1. [CdF(H2O)5]⁺ dissolved in water, singlet state, octahedral geometry: B3LYP-D4/C-PCM with no outer waters length of the Cd–F bond 2.137 Å, shortest Cd–Ow bond distance 2.357 Å, maximum Cd–O(water) bond length 2.378 Å